Simulation summary

germanium, substitutional Al adjacent to substitutional Sb, at the measured lattice, charge 0, atom: Ge with 1 Al at 2.43 Å and 3 Ge at 2.44 Å, 2.4 Å from the defect
functional: r²SCAN ΔSCF
remark: such values missed their lab check; one k-point can split like atoms by about 0.3 eV
core-level Ge 2p binding-energy shift (relative to the perfect crystal): -0.38 eV
initial-state part of the Ge 2p shift (relative to the perfect crystal): -0.37 eV
final-state (screening) part of the Ge 2p shift (relative to the perfect crystal): -0.01 eV